DFT results

A neutral vacancy on the sulfur sublattice (next to 1 Sn and 2 W) in a sheet of SnWMoS6 (27-atom supercell) was studied in vdW-DF2, where its computed widest gap near the Fermi level equals 0.440 eV and its computed gap between filled and empty levels equals 0.440 eV.

ordered Si0.5Ge0.5C in Pmn2_1, orthorhombic was studied in PET-OMat-S (machine-learned potential), where its bulk modulus equals 174 GPa.

Within DFT (PBEsol), Zn6S5Se(10-10) in P31m, trigonal (thickness t = 5.7 Å) is found to have an ionization energy of 6.1 eV.

Zr substituting for Ti in TiTa2Nb5 in I4/mmm (1 in 4) was studied in OFR2, where its density of states within about 0.4 eV of the Fermi level equals 1.522 states/eV per atom.